Within LDA+U+SOC, BaInAlO4 in I4mm is found to have an electron band mass of 0.26 m0.
C3H9IPb in P21/m was studied in SG4 (remark: doubtful), where its electron band mass equals 0.77 m0.
Within SCAN, Cu4Al2InBS8 in C2 (+1% biaxial strain in the (001) plane, other dimensions held) is found to have an electron band mass of 0.23 m0.
Within OFR2, monoclinic C6H9N3S2 in P2_1, no. 4 (-1.5% biaxial strain in the (001) plane) is found to have an electron band mass of 2.03 m0.
monoclinic Sn2H2Cl4 in P2_1/c, no. 14 was studied in PBEsol+D3 (remark: doubtful: it relaxed to a cell whose proportions differ from the given one's by over 8%), where its electron band mass equals 1.19 m0.
Within DFT-PBEsol, orthorhombic Ca2ZnO3 in Immm, no. 71 is found to have an electron band mass of 0.36 m0.
Within DFT (LDA), monoclinic C5H5Cl3Ti in P2_1/m, no. 11 (remark: doubtful) is found to have an electron band mass of 3.95 m0.
orthorhombic Lu2Al3P3S3 in Pmm2, no. 25 was studied in AM05, where its electron band mass equals 0.41 m0.
rock-salt rubidium fluoride in Fm-3m, no. 225 (-1% uniaxial strain along [001]) was studied in WC, where its electron band mass equals 0.47 m0.
monoclinic SbAs5S3Se6 in Cm, no. 8 (-3% uniaxial strain along [100]) was studied in r2SCAN+D3(BJ), where its electron band mass equals 0.19 m0.
monoclinic Sc5GaN6 in C2/m, no. 12 (+3% biaxial strain in the (001) plane) was studied in SCAN (remark: doubtful), where its electron band mass equals 0.34 m0.
orthorhombic iodine(V) fluoride in Cmc2_1, no. 36 was studied in rev-vdW-DF2 (remark: doubtful), where its electron band mass equals 1.32 m0.
Within vdW-DF2, C2H3P in Cmc21 is found to have an electron band mass of 1.54 m0.
triclinic PdS2Br6 in P-1, no. 2 was studied in r2SCAN+D3(BJ) (remark: doubtful), where its electron band mass equals 1.37 m0.
Within hybrid DFT (HSE06), trigonal ordered W0.5Mo0.5Se0.25Te1.75 in P3m1, no. 156 is found to have an electron band mass of 0.64 m0.
Within mBJ, tetragonal digallium pentatelluride in I4/m, no. 87 (+3% uniaxial strain along [100]) (remark: doubtful) is found to have an electron band mass of 0.25 m0.
Within HSE12s, rhombohedral CaNiCl6 in R-3, no. 148 is found to have an electron band mass of 2.86 m0.
Within GFN1-xTB (tight binding), pyrite-type SiN2 (+2.4% uniaxial strain along [001]) is found to have an electron band mass of 2.01 m0.
SnNb2O6 in C2/c (-3.6% uniaxial strain along [100]) was studied in DFT (r2SCAN) (remark: doubtful), where its electron band mass equals 1.51 m0.
trigonal ordered Cd0.125Hg0.375Zn0.5S in P3m1, no. 156 was studied in r2SCAN+rVV10, where its electron band mass equals 0.12 m0.
Within DFT (LDA), monoclinic Rb2KI3Br6 in C2/m, no. 12 is found to have an electron band mass of 0.68 m0.
Within r2SCAN+SOC, fergusonite lutetium orthoniobate (-2% uniaxial strain along [010]) (remark: doubtful) is found to have an electron band mass of 1.83 m0.
triclinic C22H12N2O2S in P-1, no. 2 (at 2 GPa) was studied in DFT (LDA) (remark: doubtful), where its electron band mass equals 3.84 m0.
Within DFT-PBEsol, orthorhombic silver(I) dicyanamide in Pnma, no. 62 (-1.5% biaxial strain in the (001) plane) (remark: doubtful) is found to have an electron band mass of 0.76 m0.